yttrium dodecaboride in Fm-3m / LDA (remark: doubtful: it includes the strain energy of another functional's geometry) / ΔH_f: -0.26 eV atom⁻¹
ordered W0.5Mo0.5O3 in P4cc, Ta incorporated on the W sublattice, sublattice concentration 1/4 / PBEsol (remark: doubtful: the moment doesn't fit the electron count, so bands are partly filled on this k-mesh) / total magnetic moment per cell: 0.530 μB / maximum site-projected spin moment: 0.058 μB
(110) ordered Sn0.25Si0.75 surface in C2/m, 3.9 Å film with H-terminated surfaces / PBE0@PBE / EA: 2.16 eV
(010) ordered TaW0.5Mo0.5N2 surface in Cm, 7.6 Å thick film / PBEsol / surface formation energy: 1.44 J/m2
ordered In0.8Ga0.2P in Cm, neutral P monovacancy (site 1 of 5), 30-atom supercell / PBEsol / mean radial displacement of the defect's first coordination shell (positive outward): -0.309 Å / maximum host-atom displacement: 0.342 Å
(100) ordered In0.6Al0.4P surface in I-4m2, 8.1 Å thick film / PBEsol / average distance from each atom to its closest neighbor: 2.431 Å / film thickness t from the outermost nuclear positions: 6.756 Å / closest atom–atom distance: 2.329 Å
NbReSi in P31m / optB88-vdW / electronic DOS in a window of about ±0.4 eV centered on the Fermi energy: 0.572 states/eV per atom
(11-20) CuPt-type In0.5Al0.5P surface, 4.0 Å thick film / PW91 (remark: doubtful: it includes the strain energy of another functional's geometry) / surface formation energy: 0.59 J/m2
YInGa2N4 in I-4, Ca incorporated on the Y sublattice, sublattice concentration 1/4 / AM05 / theoretical widest DOS gap near the Fermi level E_F: 1.112 eV / theoretical HOMO-LUMO gap: 0.000 eV
ordered Sn0.25Ge0.75S0.5Se0.5 in Pm / LDA / electron effective mass: 0.31 mₑ
LiAlPI in R3m, Hg incorporated on the Li sublattice, sublattice concentration 1/7 / PBE+D3 (remark: doubtful: it includes the strain energy of another functional's geometry) / substitution energy: 0.58 eV
Al4P2AsSb in Pm / r2SCAN / density: 3.284 g/cc / average distance from each atom to its closest neighbor: 2.420 Å / cell length a: 6.979 Å / b: 4.029 Å / unit-cell parameter c: 6.989 Å / angle β between the conventional lattice vectors a and c: 109.4 deg